DFT results

compound & space group & functional & remark & calculated bandgap energy [eV] \\
\hline
MoSeTe & P3m1, no. 156 & optB88-vdW & doubtful: the gap is so narrow that the bands may be crossed or inverted & 0.07 \\